First-principles data

According to r2SCAN, the Σ37 (750)[001] symmetric tilt grain boundary in fcc Cu (remark: not checked against measurements) has a work of separation of 3.06 J/m². According to PBEsol, the Σ41 (443)[1-10] symmetric tilt grain boundary in bcc Mo (remark: not checked against measurements) has a work of separation of 4.71 J/m².